* tetragonal intermetallic MgLa2Y (100) surface (I-4m2, no. 119), film 9.9 angstroms in thickness: DFT (PBEsol) surface energy 0.89 J/m2
* orthorhombic indium bismuth telluride (In2BiTe) (Cmcm, no. 63), (110)-oriented surface, film 9.1 angstroms in thickness: SG4 (remark: doubtful: it includes the strain energy of another functional's geometry) surface energy 0.29 J/m2
* Si5C3 (P3m1): DFT (PBEsol) enthalpy of formation 0.10 eV/atom
* orthorhombic intermetallic Fe3Ir (100) surface (Pmmn, no. 59), film 8.0 angstroms in thickness: DFT-LDA (remark: doubtful: it includes the strain energy of another functional's geometry) surface energy 3.29 J/m2
* tetragonal intermetallic SrAu2ZnSn (I-4m2, no. 119): optB88-vdW density of states within about 0.4 eV of the Fermi energy 0.455 states/eV per atom
* B2 CoAl (Pm-3m), Pt substituting for Co, 1 in 16: DFT-LDA (remark: doubtful: it includes the strain energy of another functional's geometry) ΔE_sub -0.26 eV
* trigonal intermetallic Y3IrAg2 (P-3m1, no. 164): DFT (PBEsol) enthalpy of formation -0.52 eV/atom
* CaSnO3 (Cmcm), (110) surface, 9.0 Å film: hybrid DFT (HSE06) surface energy 1.53 J/m2
* Ti6CSb2 (Fm-3m), (111) surface, 19.1 Å film: PET-MAD-S 1.6 (machine-learned potential) surface energy 1.35 J/m2
* VCu8 (I4/mmm): hybrid DFT (HSE06) (remark: not the ground state) net magnetic moment μ 0.34 Bohr magnetons per atom
* Nb4B2SnS (P-6m2), (11-20) surface, 4.9 Å film: hybrid DFT (HSE06) (remark: doubtful: it includes the strain energy of another functional's geometry) surface energy 2.50 J/m2
* LiNbO3-type ZnTiO3 (R3c), Ca substituting for Ti, 1 in 8: vdW-DF2 total magnetization of the cell 1.999 μ_B, largest atomic spin magnetic moment 0.159 μ_B
* cubic nickel germanide (Ni7Ge) (Fm-3m, no. 225), Si substituting for Ge (Si_Ge), site fraction 1/4: optB88-vdW density of states within about 0.4 eV of the Fermi energy 1.288 states/eV per atom, spin polarization near the Fermi level -35.95 %, total magnetization of the cell 9.743 μ_B, largest atomic spin magnetic moment 0.516 μ_B
* wurtzite CdSe (P63mc), Sn substituting for Se, 1 in 18: DFT (PBEsol) ΔE_sub 3.27 eV
* tetragonal CuPN2 (I-42d, no. 122), Hf substituting for Cu (Hf_Cu), site fraction 1/10: DFT (r2SCAN) total magnetization of the cell 2.926 μ_B, largest atomic spin magnetic moment 0.648 μ_B
* hexagonal intermetallic Ti3Ir2NiAl3 (P-62m, no. 189), neutral Ti vacancy (V_Ti), pure-element reservoirs, 27-atom supercell: hybrid DFT (HSE06) (remark: doubtful: it includes the strain energy of another functional's geometry) E_form 4.04 eV
* hexagonal scandium hafnium antimonide (Sc3Hf2Sb3) (P63/mcm, no. 193), Bi substituting for Sb (Bi_Sb), site fraction 1/12: hybrid DFT (HSE06) density of states within about 0.4 eV of the Fermi energy 0.429 states/eV per atom
* D019 Ir3Mo, Nb substituting for Mo (Nb_Mo), 25% Nb-doped: DFT (PBEsol) density of states within about 0.4 eV of the Fermi energy 0.555 states/eV per atom
* monoclinic intermetallic AgGa2Al5 (C2/m, no. 12): HISS density of states within about 0.4 eV of the Fermi energy 0.283 states/eV per atom
* Nb7Ru (I4/mmm), (100) surface, 4.6 Å film: hybrid DFT (HSE06) density of states within about 0.2 eV of the Fermi energy 1.010 states/eV per atom
* orthorhombic AlGa2PAs2 (010) surface (Imm2, no. 44), film 7.9 angstroms in thickness: r²SCAN+D3(BJ) IP 5.48 eV
* trigonal Zn3Se2Te (P3m1, no. 156), Cl substituting for Se (Cl_Se) (site 1 of 2), site fraction 1/8: rSCAN (remark: doubtful: it includes the strain energy of another functional's geometry) ΔE_sub 1.28 eV
* triclinic hafnium tantalum niobium carbide (Hf2Ta3NbC6) (P-1, no. 2), neutral Ta-on-Hf antisite (Ta_Hf), pure-element reservoirs, 24-atom supercell: PET-MAD-S 1.6 (machine-learned potential) E_form 0.91 eV
* monoclinic intermetallic Mg2GaAl2 (P2/m, no. 10): PET-MAD-S 1.6 (machine-learned potential) (remark: doubtful) cell volume per atom 18.5 Å³/atom
* trigonal intermetallic Hf3Zr3ZnBi2 (P31m, no. 157): DFT (PBEsol) density of states within about 0.4 eV of the Fermi energy 0.619 states/eV per atom
* tetragonal magnesium cadmium zinc sulfide (MgCdZn2S4) (I-42m, no. 121), Hg substituting for Zn (Hg_Zn), site fraction 1/8: r²SCAN+D3(BJ)-ATM computed maximum gap around the Fermi energy 2.356 eV, computed electronic gap between occupied and empty levels 2.356 eV
* tetragonal intermetallic CoPt4 (I4/mmm, no. 139), Fe substituting for Co (Fe_Co), site fraction 1/5: PBEsol+DMFT largest lasting magnetic moment of any d shell in the paramagnetic regime 2.851 μ_B, largest unscreened (instantaneous) d-shell local moment 3.021 μ_B
* Ga7Te10 (R32), neutral Ga vacancy (site 3 of 3), 34-atom cell, Ga-rich: PBEsol+D3 (remark: doubtful: it includes the strain energy of another functional's geometry) E_form 1.85 eV
* orthorhombic titanium iridium oxide (TiIrO4) (Pmn21, no. 31): DFT (r2SCAN) enthalpy of formation -2.09 eV/atom
* MgZr6Bi2 (P31m), neutral Bi vacancy, 27-atom cell: TM density of states within about 0.4 eV of the Fermi energy 0.985 states/eV per atom
* orthorhombic yttrium platinum palladium germanide (Y2Pt3PdGe4) (C222, no. 21), Ni substituting for Pt (Ni_Pt) (4-fold site), site fraction 1/9: DFT (r2SCAN) ΔE_sub 0.73 eV
* monoclinic iron chromium sulfide (FeCr2S4) (C2/m, no. 12), (010)-oriented surface, film 4.7 angstroms in thickness: DFT (r2SCAN) (remark: doubtful) computed energy gap 0.00 eV